* O₂₈Sc₈Si₇Sn (#8): r²SCAN, harmonic lowest optical phonon at Γ (negative if imaginary) by r2SCAN -53 cm⁻¹, highest phonon at Γ without the LO shift by r2SCAN 1184 cm⁻¹, lowest phonon among the waves that double the cell (negative if imaginary) by r2SCAN -56 cm⁻¹, most imaginary phonon (negative, or 0 if there is none) by r2SCAN -56 cm⁻¹, top of the phonon spectrum by r2SCAN 1212 cm⁻¹
* Ba3Y2O6 (I4/mmm), Co on Y's site: r²SCAN, against HSE06's band edges defect's donor level, below the conduction-band bottom 2.57 eV, defect's acceptor level, above the valence-band top 2.20 eV, defect's deepest level, from the nearer band edge 1.78 eV, peak of the defect's emission 1.09 eV, defect's classical barrier to capture 0.27 eV
* B₂LuO₆Sc (#148): HSE06 theoretical band gap 6.59 eV
* CdGaSbS (R3m): r²SCAN+rVV10 density 5.20 g/cm³, energy above competing phases 15 meV/atom, cohesive energy 3.03 eV/atom
* O₄₈Pb₁₆Ti₁₅V (#139): r²SCANh (remark: the magnetic order is undecided) largest atomic moment 0.76 μB, magnetisation 0.01 T
* HfO₄₈Si₁₆W₇ (#5): r²SCAN+U bulk modulus 108 GPa
* Ag₂F₆Si (#164): r²SCAN+rVV10, averaged at 300 K mean hole mass 6.14 mₑ
* Ag2MgSnSe4 (I-42m): the study of doping limits (r²SCAN+rVV10, against HSE06's band edges) n-type doping limit below the conduction-band bottom 0.22 eV, p-type doping limit above the valence-band top 0.21 eV